Computed values

| formula | space group | functional | result |
|---|---|---|---|
| tetragonal ordered BiOBr₀.₅Cl₀.₅ | P4mm, #99 | r2SCAN+rVV10 | ab-plane hole mass 1.3 m_0; effective hole mass along the crystallographic c axis 12 m_0 |
| cubic Ti₂AgS₄ | Fd3̄m, #227 | r2SCAN meta-GGA | free-carrier plasma frequency 1.78 eV; Fermi-surface rms average of vF 2.54 ×10⁵ m/s; figure of merit ρ0λ 40.7 ×10⁻¹⁶ Ω m²; spin polarization P of the electric current 70 % |
| SrY2TiN4 | Cmcm | r2SCAN meta-GGA | band gap pressure coefficient 0.7 meV/GPa; calculated change in band gap per unit volumetric strain -0.09 eV; calculated volume deformation potential of the minimum direct band gap 0.55 eV; bulk modulus 132 GPa |
| Hf6AuAl2 | P-62m | r2SCAN meta-GGA | Hf 5d electron count per atom (filled states) 3.1; EF-referenced center of mass of the occupied Hf 5d partial DOS -1.67 eV; Au 5d electron count per atom (filled states) 9.3; EF-referenced center of mass of the occupied Au 5d partial DOS -6.08 eV; Al 3p electron count per atom (filled states) 2.4; EF-referenced center of mass of the occupied Al 3p partial DOS -2.39 eV |